Computed values

calcium lead bromide Ca2PbBr6, neutral Pb-on-Ca antisite defect (Pb_{Ca}) in a sheet, 27-atom supercell
functional: r2SCAN meta-GGA
electron affinity: 3.38 eV

trigonal LaYZn2In2 intermetallic (P-3m1, No. 164), (11-20)-oriented surface, slab thickness = 7.0 Å
functional: vdW-DF3-opt2
work function: 3.99 eV

monoclinic palladium silver tin antimonide Pd5Ag7Sn3Sb (Pm, No. 6), Pb substitutional on Ag (Pb_{Ag}) (site 6 of 7), 1 out of 14
functional: r2SCAN meta-GGA
density of states within about 0.4 eV of the Fermi level: 0.352 states/eV per atom

monoclinic Ta4Mo3 intermetallic (C2/m, No. 12), (100)-oriented surface, slab thickness = 10.1 Å
functional: r2SCAN meta-GGA
work function: 4.13 eV

trigonal cobalt nickel germanide CoNi6Ge4 (P3m1, No. 156), neutral vacant Ge site (Va_{Ge}) (next to 8 Ni), 33-atom supercell
functional: HISS
density of states within about 0.4 eV of the Fermi level: 0.346 states/eV per atom

tetragonal Sr2Ag5Ga3 intermetallic (P-4m2, No. 115), neutral vacant Sr site (Va_{Sr}), relative to the pure elements, supercell of 30 atoms
functional: DFT (PBEsol)
defect formation energy: 3.14 eV

triclinic ordered Sn0.5Si0.5AsS (P1, No. 1)
functional: PET-OMat-S+D3(BJ) (machine-learned potential)
volume: 24.6 Å³ per atom

MgSnGe2O6 (R3)
functional: rVV10
bulk modulus: 64 GPa